Simulation summary

r²SCAN+rVV10 gives CdCaSrBr$_6$ (space group P$\bar{3}$1c) a quadrupole coupling size (Br) of 102 MHz and a highest NQR line (Br) of 58.3 MHz.